Crystal & Symmetry & Case & Theory & Remark & Q (V_Sc mechanism, equilibrium, Sc-rich, from the most stable site) [eV] & Activation energy for Al-vacancy-mediated diffusion at equilibrium under Sc-rich conditions, referenced to the most stable site [eV] & Activation energy for Sc-vacancy-mediated diffusion at equilibrium under Al-rich conditions, referenced to the most stable site [eV] & Q (V_Al mechanism, equilibrium, Al-rich, from the most stable site) [eV] \\
\hline
ScAl & Pm$\bar{3}$m, #221 & Ti impurity, rich limits set by the pure elements or spontaneous vacancies, ignoring other compounds & PBEsol on r2SCAN geometries & the same calculation in r2SCAN missed its lab check; this route is in doubt & 3.88 & 3.41 & 2.06 & 5.33 \\